Computed values

* ZnAu2GeS4 (Pmn21, No. 31): PBEsol mean electron mass 0.32 m_e
* RbHg2InTe4 (I222): r2SCAN mean electron mass 0.26 m_e